Calculated properties

At the r²SCAN on HSE06 geometries level, the Mg-Zr pair (Mg<sub>Al</sub>–Zr<sub>Al</sub>) in aluminium nitride (charge -1, spin 1/2, about Cs symmetry, nucleus: Al with 4 N at 1.83 to 1.90 Å, 3.13 Å from the atom with the most spin, mean of 2 alike) shows an e²qQ/h of ²⁷Al of 3.52 MHz and a local spin population from Voronoi analysis of 0.007 electrons.